DFT results

At the r2SCAN+rVV10 level, amorphous Si26.1Al6.4Mg5.6B4.7O22.3N34.9 (remark: a learned potential made the glass) shows a mean Born charge of Al of 2.74 e, a mean Born charge of B of 2.00 e, a mean Born charge of Mg of 2.09 e, a mean Born charge of N of -2.25 e, a mean Born charge of O of -1.93 e and a mean Born charge of Si of 3.16 e. At the r2SCAN+rVV10 level, glassy 82.6HfO₂–8.7Al₂O₃–8.7TiO₂ (mol%) (remark: a learned potential made the glass) shows a mean Born charge of Al of 3.07 e, a mean Born charge of Hf of 4.98 e, a mean Born charge of O of -2.42 e and a mean Born charge of Ti of 4.67 e.